Within r2SCAN+rVV10, BMe3 adsorbed on bare monoclinic ZrO2(-111) (undissociated, 0.75 molecules/nm²) is found to have a deformation energy of the surface of 0.25 eV, a ΔE_def of the adsorbate of 1.13 eV, a ΔE_int of the deformed adsorbate and slab of -2.77 eV and a dispersion component of the adsorption energy from the nonlocal correlation functional of -0.46 eV.
pyridine adsorbed on bare Au(111) (coverage 0.86 per nm², intact) was studied in r2SCAN+rVV10 (remark: the real surface's reconstruction is left out), where its deformation energy of the surface equals 0.03 eV, its ΔE_def of the adsorbate equals 0.02 eV, its ΔE_int of the deformed adsorbate and slab equals -0.92 eV and its dispersion component of the adsorption energy from the nonlocal correlation functional equals -0.37 eV.
CO2(ads) on clean Ti(0001) (undissociated, 0.84 molecules/nm²) was studied in r2SCAN+rVV10 (remark: the slab's magnetism is unchecked; the slab's magnetism is probably much exaggerated), where its deformation energy of the surface equals 0.35 eV, its ΔE_def of the adsorbate equals 5.44 eV, its ΔE_int of the deformed adsorbate and slab equals -9.51 eV, its dispersion component of the adsorption energy from the nonlocal correlation functional equals -0.26 eV, its ΔZPVE upon adsorption equals -0.04 eV and its highest harmonic vibrational frequency of the adsorbate equals 1000 cm-1.
Within r2SCAN+rVV10, SiH(NMe2)3 adsorbed on Si0.5Ge0.5(100)-(2×1), with one Cl on each dimer atom (undissociated, 0.82 molecules/nm²) (remark: the gap nearly closes, so it's sensitive to the cell and method; one random arrangement of the alloy) is found to have a deformation energy of the surface of 0.00 eV, a ΔE_def of the adsorbate of 0.01 eV, a ΔE_int of the deformed adsorbate and slab of -0.51 eV and a dispersion component of the adsorption energy from the nonlocal correlation functional of -0.38 eV.
F2 on hydroxylated β-Ga2O3(010) with 5.8 μ1-OH and 5.8 bridging OH per nm² (undissociated, 0.73 molecules/nm²) was studied in r2SCAN+rVV10 (remark: partly dissociated, with a bond stretched by over 18%; at best metastable, as a reacted form is lower in r2SCAN+rVV10), where its deformation energy of the surface equals 0.30 eV, its ΔE_def of the adsorbate equals 0.78 eV, its ΔE_int of the deformed adsorbate and slab equals -1.62 eV, its dispersion component of the adsorption energy from the nonlocal correlation functional equals -0.10 eV, its ΔZPVE upon adsorption equals 0.03 eV and its highest harmonic vibrational frequency of the adsorbate equals 514 cm-1.
Within r2SCAN+rVV10, acetylacetone (enol) adsorbed on bare rutile GeO2(110) (undissociated, 0.93 molecules/nm²) (remark: at best metastable, as a reacted form is lower in r2SCAN+rVV10) is found to have a deformation energy of the surface of 0.49 eV, a ΔE_def of the adsorbate of 0.23 eV, a ΔE_int of the deformed adsorbate and slab of -2.60 eV and a dispersion component of the adsorption energy from the nonlocal correlation functional of -0.59 eV.
Within r2SCAN+rVV10, trisilylamine adsorbed on hydroxylated monoclinic HfO2(-111), with 2.3 terminal OH, 2.3 bridging OH and 2.3 H2O per nm² (undissociated, 0.76 molecules/nm²) is found to have a deformation energy of the surface of 2.46 eV, a ΔE_def of the adsorbate of 3.03 eV, a ΔE_int of the deformed adsorbate and slab of -6.23 eV and a dispersion component of the adsorption energy from the nonlocal correlation functional of -0.65 eV.
WF6 on the fluorinated (111) surface of bixbyite Y2O3 carrying 9.3 F atoms per nm² (undissociated, 0.52 molecules/nm²) was studied in r2SCAN+rVV10 (remark: one of several forms of this termination), where its deformation energy of the surface equals 1.07 eV, its ΔE_def of the adsorbate equals 2.87 eV, its ΔE_int of the deformed adsorbate and slab equals -6.40 eV and its dispersion component of the adsorption energy from the nonlocal correlation functional equals -0.43 eV.